Computed values

* In2TiO3 (space group Pnma): r2SCAN+U elastic constant (C44) 17.8 GPa, elastic constant (C55) 18.2 GPa, elastic constant (C66) 21.1 GPa
* Ca2CoIr3Ge4 (space group P-4m2): r²SCAN elastic constant (C11) 164 GPa, elastic constant (C12) 102 GPa, elastic constant (C13) 116 GPa, elastic constant (C33) 188 GPa, elastic constant (C44) 46.5 GPa, elastic constant (C66) 47.4 GPa